First-principles data

dimerized Si(100) slab (2×1 reconstruction, one terminal H per dimer atom), band of the wag of CH2 bonded to C and Si (mixed with the rock of CH3 bonded to C; one mode per cell) at the reacting site after the step Si-H* + Si(nPr)Cl3 → Si-Si(nPr)Cl2* + HCl, cell area 1.2 nm²; PBEsol (remark: not checked against measurements; the product may have lower forms); IR band intensity per simulation cell (electric field along the surface normal): 0.6 km/mol
(0001) face of beta-Si3N4 carrying 6.0 NH2 sites and 6.0 NH sites per nm², band of the antisymmetric Hf-N stretch of NH2 bonded to Hf (mixed with the rock of NH2 bonded to Hf; one mode per cell) at the reacting site after the step N-Hf(NH2)(NEtMe)2* + NH3 → N-Hf(NH2)2(NEtMe)* + HNEtMe (earlier: Hf(NEtMe)4 binds at N-H and loses NEtMe as HNEtMe, then NH3 replaces the grafted group's NEtMe with NH2, releasing HNEtMe), cell area 1.5 nm²; PBEsol (remark: not checked against measurements; the product may have lower forms; less sure, as it couples to atoms that were held); IR band intensity per simulation cell (electric field along the surface normal): 0.3 km/mol
(101)-oriented alpha-cristobalite SiO2 with 4.9 Q3 Si-OH surface sites per nm², band of the Si-O stretch of O bonded to Ge and Si (mixed with the Ge-O stretch of O bonded to Ge and Si; one mode per cell) at the reacting site after the step Ge-O-H* + HfCl4 → Ge-O-HfCl3* + HCl (earlier: GeCl4 binds at O-H and loses Cl as HCl, then H2O replaces the grafted group's Cl with OH, releasing HCl (three times)), cell area 1.6 nm²; r²SCAN+rVV10 (remark: not checked against measurements; the product may have lower forms); IR band intensity per simulation cell (electric field along the surface normal): 240 km/mol
a-InGaZnO4 with 6.9 surface OH sites per nm², band of the bend of OH bonded to In and Zn (the higher in wavenumber of 2 such; one mode per cell) at the reacting site before the step O-H* + O-SiH2(NEt2)* → (O)2SiH2* + HNEt2 (earlier: SiH2(NEt2)2 binds at O-H and loses NEt2 as HNEt2), cell area 1.2 nm²; PBEsol (remark: not checked against measurements; one small patch, and a learned potential made the glass); IR band intensity per simulation cell (electric field along the surface normal): 0.0 km/mol